Calculations on a Cl atom (in Cl2HMoO; bonded to Mo; one of 2 alike) of reacted MoO2Cl2 (split into Cl2HMoO (with H from the slab, on Ge) and O (on Si)) on Si0.5Ge0.5(100)-(2×1), with one H on each dimer atom (coverage 0.82 per nm²) with r²SCAN on r²SCAN+rVV10 geometries (remark: one random arrangement of the alloy; other products may be lower; less sure, as electrons probably drifted into a level that the hole pulls down) yield a Bader charge of Cl (with the core hole, counting its charge) of 0.10 e and an adsorbate's gain of Bader electrons with the core hole (which overstates the charge transfer) of 0.44. With transition-state theory on optB88-vdW//r²SCAN+rVV10, we obtain for the reaction Ru(chd)(CO)3 → Ru(chd)(CO)2* + CO* (Ru(chd)(CO)3 = tricarbonyl(1,3-cyclohexadiene)ruthenium) at a full inhibitor layer of butanethiol (bound by BuSH → C4H9S* + ½ H2; 5.7 per nm²) on clean (0001) surface of ruthenium (1.57 nm² cell, gas at 10 Pa) (remark: not checked against measurements; a spectator ligand has slipped on or left its metal; from a constrained structure, not a true saddle; the inhibitors move aside, over an unknown barrier; the top may be a constrained point on the way into the layer; with estimated vibrations) a log10 of the reverse rate constant in s⁻¹ (250 °C) of -5.8. With r²SCAN with HSE06 band edges, we obtain for substitutional Ca in diamond cubic Si (remark: a charge may not be stable) a transition level above valence band (-1/-2) of 1.05 eV and a transition level below conduction band (-1/-2) of 0.09 eV. Calculations on a Si dangling bond (backed by two Si and one O) near the interface of HfO2 on Si(001) (0.6 Å into the Si from interface 2, the lower (001) face of Si against HfO2, total charge 0, reaction: Si-H + H′2 → Si-H′ + HH′) with HISS (remark: one path at one site in one model; the products have a lower arrangement; the same calculation in HSE06 missed its lab check) yield an energy of the final state relative to the neutral passivated site alone and H2 in the gas of 0.74 eV. With r²SCAN, we obtain for Zn-Zr co-doped wurtzite AlN with 8.33% Zn and 8.33% Zr on the cation sites ((0001) film at 0% biaxial strain, one quasi-random Al40Zn4Zr4N48 cell, single domain) (remark: the same calculation in r2SCAN+rVV10 missed its lab check) a piezoelectric constant d33,f of a clamped film (along its normal) of 5.27 pm/V. With RPBE + transition-state theory with r²SCAN vibrations, we obtain for the Mo vacancy on Al/Mo-terminated A15 Mo3Al(100) (ideal cut, lowest-energy termination) (remark: the same calculation in r2SCAN missed its lab check on pure metals' adatoms; a lower path may exist; this ideal face wouldn't be stable in equilibrium) a log10 of the defect's own diffusion coefficient in cm²/s at 300 °C (along the slower of two perpendicular surface axes) of -24.8, a log10 of the surface mass-transport diffusivity δD in cm³/s at 100 °C (along the slower of two perpendicular surface axes, stoichiometric crystal) of -58.1, a log10 of the surface mass-transport diffusivity δD in cm³/s at 300 °C (along the slower of two perpendicular surface axes, stoichiometric crystal) of -40.9 and a log10 of the surface mass-transport diffusivity δD in cm³/s at 400 °C (along the slower of two perpendicular surface axes, stoichiometric crystal) of -36.1. Calculations on C incorporated on the O sublattice complexed with C incorporated on the O sublattice in bixbyite In₂O₃ (in its lowest form at each charge) with DD-r²SCAN (remark: not checked against measurements) yield a lowest principal value of the elastic dipole (positive if it expands the crystal) (charge +4, Fermi level at the valence band top) of 23.0 eV, a middle principal value of the elastic dipole (positive if it expands the crystal) (charge +4, Fermi level at the valence band top) of 24.5 eV and a highest principal value of the elastic dipole (positive if it expands the crystal) (charge +4, Fermi level at the valence band top) of 27.5 eV. With r²SCAN, we obtain for a Ge vacancy near the interface of SiO2 on relaxed Si0.75Ge0.25(001) (7.9 Å into the Si0.75Ge0.25 from interface 1, at a site bonded to 1 Ge + 3 Si, Fermi level at the VBM of Si0.75Ge0.25, against Ge) (remark: one site in one model; not converged with the cell's size; not checked against measurements) a formation energy (charge -2) of 4.59 eV.